DFT results

Task: estimate the r2SCAN result for HfAlGe (Cmcm).
Answer: ΔE$_{f}$ -0.47 eV/atom

Q: What does r2SCAN give for SrLaN$_{3}$ (P4/mmm)?
A: The ΔE$_{f}$ is -0.89 eV/atom.

Q: What does r2SCAN+rVV10 give for AgTaSe2 (P63mc)?
A: The ΔE$_{f}$ is -0.59 eV/atom.

Task: estimate the r2SCAN result for V12P7 (P-6).
Answer: ΔE$_{f}$ -0.92 eV/atom

Q: What does r2SCAN+rVV10 give for SO4Br2 (Fdd2)?
A: The ΔE$_{f}$ is -0.60 eV/atom.

Task: estimate the r2SCAN result for Ba3LaCu8P15 (C2/c).
Answer: ΔE$_{f}$ -0.62 eV/atom

Task: estimate the r2SCAN+rVV10 result for Pb7O(BO3)(CO3)3(OH)3 (P63mc).
Answer: ΔE$_{f}$ -1.51 eV/atom

Task: estimate the r2SCAN result for CuBC$_{4}$N$_{4}$ (P$\bar{4}$3m).
Answer: ΔE$_{f}$ 0.21 eV/atom